Computed values

cubic Ta4CuTe4Se4 [F-43m]; DFT-r2SCAN; ε″ (interband, 3 eV): 7.9; ε″ (interband, 5 eV): 6.9
SrNiZn3 [Cmcm]; DFT-r2SCAN; nearest-neighbour bond length d(Ni–Zn): 2.43 angstrom; nearest-neighbour bond length d(Sr–Zn): 3.14 angstrom
GaSnBrCl2 [P21/m]; r2SCAN + SOC; valence-band spin splitting: 0.00 meV; α (VB spin splitting): 0.00 eV Å; spin-orbit-induced spin splitting in the conduction band: 0.00 meV; spin-splitting coefficient α for conduction electrons: 0.00 eV Å
C4H12CuN10O8 [P21/c]; r2SCAN+rVV10; average Bader volume per Cu atom: 10.4 Å3; average Bader volume per C atom: 6.2 Å3; average Bader volume per O atom: 14.5 Å3; average Bader volume per N atom: 11.8 Å3; average Bader volume per H atom: 3.0 Å3
Ag5SbS4 [Cmc21]; DFT-r2SCAN; effective hole mass parallel to a: 0.64 m₀; hole effective mass along [001]: 1.8 m₀; b-axis hole mass mh,b: 8.8 m₀
Sr2Rh4PdSn3 [P-4m2]; DFT-r2SCAN; average Bader volume per Sr atom: 18.5 Å3; average Bader volume per Rh atom: 22.8 Å3; average Bader volume per Pd atom: 20.8 Å3; average Bader volume per Sn atom: 21.8 Å3
rhombohedral RhK2Te3O12 [R-3m]; DFT-r2SCAN; potassium 3p occupation number per atom: 6.0; DOS-weighted average of E − E_VBM over occupied K 3p states: -12.60 eV; rhodium 4d occupation number per atom: 6.9; DOS-weighted average of E − E_VBM over occupied Rh 4d states: -3.40 eV; tellurium 5s occupation number per atom: 0.7; DOS-weighted average of E − E_VBM over occupied Te 5s states: -10.94 eV
LiTl2VCl5 [Cmc21]; r2SCAN+U+rVV10; absolute local spin moment on V including SOC: 2.50 μ_B; total spin magnetization with SOC: 3.00 μB per formula unit
Sr2Pd4Zn3In [P-4m2]; DFT-r2SCAN; ρλ along the worst axis: 22.4 ×10⁻¹⁶ Ω m²
cubic RhCoV6 [Pm-3]; DFT-r2SCAN; density of electronic states at εF: 0.57 per eV per atom
orthorhombic Ga2ZnAuCa [Imm2]; DFT-r2SCAN; Fermi-level density of states g(EF) in the presence of SOC: 0.36 per eV per atom
Zr2NiPdCu2In2 [P-4m2]; DFT-r2SCAN; nearest-neighbour bond length d(Zr–Cu): 2.74 angstrom; nearest-neighbour bond length d(Zr–Ni): 2.74 angstrom; nearest-neighbour bond length d(Cu–In): 2.75 angstrom; nearest-neighbour bond length d(Ni–In): 2.75 angstrom; nearest-neighbour bond length d(Pd–In): 2.80 angstrom
tetragonal Mo3W2Sc [P4/mmm]; DFT-r2SCAN; nearest-neighbour bond length d(W–Mo): 2.69 angstrom; nearest-neighbour bond length d(Sc–Mo): 2.90 angstrom
triclinic C12H14F3NO4SSn [P-1]; r2SCAN+rVV10; EFG Vzz (N): 4.89 ×10²¹ V/m²; electric field gradient asymmetry η at the nitrogen nucleus: 0.16; absolute value of the nuclear quadrupole coupling constant of nitrogen: 2.41 MHz; highest N NQR frequency: 1.91 MHz; EFG Vzz (Sn): -35.7 ×10²¹ V/m²; electric field gradient asymmetry η at the tin nucleus: 0.32
monoclinic CrSrSeO6 [C2]; DFT-r2SCAN; largest local spin moment inside an integration sphere: 1.60 μ_B
tetragonal AgPt3Ca2Ge4 [P-4m2]; DFT-r2SCAN; Drude plasma energy ħΩ_p: 4.71 eV; root-mean-square Fermi velocity: 6.37 ×10⁵ m/s; bulk resistivity × electron mean free path: 14.7 ×10⁻¹⁶ Ω m²; minimum plasma frequency: 2.74 eV; maximum plasma frequency: 5.44 eV; resistivity–mean free path product along the best axis: 11.0 ×10⁻¹⁶ Ω m²
tetragonal NaSbCl2F4 [P42/m]; DFT-r2SCAN; formation energy from the elements: -2.21 eV/atom
monoclinic ZrPu2K3Te6 [C2/m]; r2SCAN+rVV10; EFG Vzz (Zr): 3.34 ×10²¹ V/m²; electric field gradient asymmetry η at the zirconium nucleus: 0.79; absolute value of the nuclear quadrupole coupling constant of zirconium: 14.2 MHz; highest Zr NQR frequency: 3.89 MHz
cubic FeNaK2F6 [Fm-3m]; r2SCAN+U; potassium 3p occupation number per atom: 6.0; DOS-weighted average of E − E_VBM over occupied K 3p states: -10.44 eV; iron 3d occupation number per atom: 5.5; DOS-weighted average of E − E_VBM over occupied Fe 3d states: -4.96 eV; fluorine 2p occupation number per atom: 5.8; DOS-weighted average of E − E_VBM over occupied F 2p states: -2.01 eV
tetragonal Mg2BaSb2 [I4/mmm]; r2SCAN+rVV10; E(VB) − E(VB−1): 0.39 eV
tetragonal Pt15Mn4Ta [P4/mmm]; DFT-r2SCAN; magnetic moment: 0.95 μB per atom
trigonal barium perrhenate (BaRe2O8) [P-3m1]; r2SCAN+rVV10; m*_DOS (electrons): 2.6 m₀; conduction band effective density of states Nc at 300 K: 1e+20 cm^-3; energy difference between the first and second conduction bands: 0.00 eV; hole eff. mass: 6.1 m₀; effective hole mass for density of states calculations: 21 m₀; effective valence band density of states (300 K): 2.4e+21 cm^-3
SrRh3Si2 [P6/mmm]; DFT-r2SCAN; ε″ (interband, 3 eV): 7.5; ε″ (interband, 5 eV): 5.8
rhombohedral ordered Sr0.25Ca0.75Mg2 [R3m]; DFT-r2SCAN; ε″ (interband, 3 eV): 6.4; ε″ (interband, 5 eV): 2.5
SnI3Cl [P21]; r2SCAN+rVV10; mean Bader effective charge QB of Sn: 1.47 e; mean Bader effective charge QB of I: -0.30 e; mean Bader effective charge QB of Cl: -0.56 e
monoclinic manganese(II) arsenate (Mn3(AsO4)2) [P21/c]; r2SCAN+U; opposite-spin valence band edge below the VBM: 0.40 eV; fully spin-polarised energy range at the bottom of the conduction band: 0.22 eV
tetragonal SnAlGa6 [P4/mmm]; DFT-r2SCAN; ε″ (interband, 3 eV): 6.2; ε″ (interband, 5 eV): 1.1
rhombohedral Hf3Ag2OF12 [R-3m]; DFT-r2SCAN; cell volume per atom: 12.5 Å³/atom
trigonal UGaTlCl6 [P-31c]; r2SCAN+U; magnetic moment: 0.22 μB per atom
PbMgGeCl6 [P-31c]; r2SCAN+rVV10; cell volume per atom: 26.1 Å³/atom
PdSeS [P212121]; r2SCAN+rVV10; single-crystal elastic constant C44: 5.1 GPa; single-crystal elastic constant C55: 8.7 GPa; single-crystal elastic constant C66: 57.7 GPa
monoclinic lithium dysprosium double tungstate (LiDyW2O8) [P2/c]; DFT-r2SCAN; incompressibility: 92 GPa